First-principles data

Formula & Symmetry & System & Theory & Average lattice thermal conductivity at 300 K from the Boltzmann transport equation (machine-learned potential, mass of one element changed) [W m-1 K-1] & Largest principal value of the MLIP-BTE lattice thermal conductivity tensor at 300 K after mass substitution on one element [W m-1 K-1] & Smallest eigenvalue of κ$_{lat}$ (MLIP, phonon BTE, T = 300 K, one element's mass altered) [W m-1 K-1] & Lattice thermal conductivity anisotropy ratio κ$_{max}$/κ$_{min}$ at 300 K (BTE, machine-learned potential, one element's mass changed) & MLIP-BTE mean phonon thermal conductivity κ$_{ph}$ at 300 K with no isotopic disorder and the atomic mass of one element replaced [W m-1 K-1] & MLIP-BTE average phonon linewidth normalized by frequency at 300 K with mass substitution on one element [%] \\
\hline
ordered Cd$_{0.2}$Zn$_{0.8}$Te & I-4 & temperature: 300, mass of: Cd, mass: 65.4 & Boltzmann equation in PET-MAD, on a structure that the potential relaxed and DFT didn't, with Cd's mass set to 65.4 & 15.76 & 16.21 & 14.85 & 1.09 & 16.23 & 1.05 \\
LaAlSe$_3$ & Pnma & temperature: 300, grain: 10, mass of: Al, mass: 102.9 & Boltzmann equation in PET-MAD, on a structure that the potential relaxed and DFT didn't, with Al's mass set to 102.9 & 1.48 & 1.73 & 1.32 & 1.31 & 1.49 & 2.55 \\